r2SCAN gives H at the coincidence interface of Mo(110) with β-Si3N4(0001) (one solute atom per 1.05 nm², matched at 15:2 surface cells, rotated by 19.5°, Si3N4 strained by 3.6% and 1.5%) (remark: this method missed its lab check; an idealized interface, with no sites tried inside the Si3N4; the fracture surfaces are metastable; may not be fully relaxed) a Δ(2γ_int) per solute atom in the Rice-Wang model, solute on the Mo fracture surface (negative = embrittling) of -0.30 eV and an areal change in interface separation energy caused by the solute, solute left on the Mo surface of -0.05 J/m2. RPBE predicts that Sn-doped Rh Σ5 (310)[001] symmetric tilt grain boundary (fcc) (Γ = 1/0.91 atoms/nm²) (remark: only its sign in r2SCAN was checked against measurements) has a ΔW$_{sep}$ per solute atom (Rice-Wang), solute at the most stable site of either fracture surface, negative for embrittlement of -1.13 eV. RPBE gives fcc Ir Σ11 (113)[1$\bar{1}$0] symmetric tilt grain boundary containing Sc solute (Γ = 1/0.86 atoms/nm²) (remark: only its sign in r2SCAN was checked against measurements) a Rice-Wang embrittlement energy per solute atom, signed negative for embrittlers and positive for cohesion enhancers, solute not redistributed after cleavage of -0.44 eV. RPBE predicts that substitutional S on Si sites at the (111) twin boundary of MnP-type NiSi (Γ = 1/1.14 atoms/nm²) (remark: not checked against measurements; the cut leaves faces that lie above the crystal's plain ones) has a Rice-Wang embrittlement energy per solute atom, signed negative for embrittlers and positive for cohesion enhancers, solute not redistributed after cleavage of -1.46 eV. r2SCAN predicts that Al at the [0001] Σ13 (31$\bar{4}$0) symmetric tilt grain boundary in hcp Ru (Γ = 1/0.83 atoms/nm²) (remark: only its sign was checked against measurements; the host has moments that may be an artifact) has a Rice-Wang embrittlement energy per solute atom, signed negative for embrittlers and positive for cohesion enhancers, solute not redistributed after cleavage of -0.39 eV and a change in the Griffith work of interfacial separation due to the solute (solute left at the site where cleavage finds it) of -0.08 J/m2. RPBE predicts that Si at the Ir(111)/TiN(111) coincidence interface with N-terminated TiN (1 solute per 1.02 nm², 16:13 surface unit cell match, twist angle 13.9°, TiN strain 0.8% and 0.8%) (remark: the same calculation in r2SCAN missed its lab check; an idealized interface, with no sites tried inside the TiN) has a Rice-Wang ΔW$_{sep}$ per solute, solute retained on the cleaved TiN surface (< 0 embrittling) of 0.42 eV. RPBE gives Sn substituting for Al at the Σ5 (310)[001] symmetric tilt grain boundary in NiAl with the CsCl structure (Γ = 1/0.78 atoms/nm²) (remark: not checked against measurements) a ΔW$_{sep}$ per solute atom (Rice-Wang), solute at the most stable site of either fracture surface, negative for embrittlement of -0.99 eV. PBEsol gives S at the Σ13 (320)[001] symmetric tilt grain boundary in fcc Cu (one solute atom per 0.69 nm²) (remark: only its sign in r2SCAN was checked against measurements) a ΔW$_{sep}$ per solute atom (Rice-Wang), solute at the most stable site of either fracture surface, negative for embrittlement of -1.62 eV.